* GaN, pair made of a substitutional S impurity at the N site and the Ga vacancy, charge +1, spin 3/2, about C3v symmetry, nucleus: Ga with 4 N at 1.93 to 1.94 Å, 1.94 Å from the atom with the most spin, mean of 3 alike: PBEsol on HSE06 geometries (remark: the ground state is unsure) ⁶⁹Ga nuclear quadrupole coupling eQV_zz/h 8.79 MHz, atomic spin population (Voronoi partitioning) 0.003 electrons